Within hybrid DFT (HSE06), GaMo2Ta in P4/mmm, tetragonal is found to have a bulk modulus of 222 GPa.

Within DFT (r2SCAN), ScAl2N3 in P-6m2 (-0.75% uniaxial strain along [1-100]) is found to have a lowest optical phonon at the zone centre (negative if imaginary) of 116.9 cm⁻¹.

V2SiMoC4 in P3m1 (-1.5% biaxial strain in the (0001) plane) was studied in DFT (PBEsol) (remark: without LO-TO splitting), where its top optical phonon equals 771 cm⁻¹.

Within rVV10, Nb4S5Se3 in P3m1, trigonal (remark: without LO-TO splitting) is found to have a top optical phonon of 365 cm⁻¹.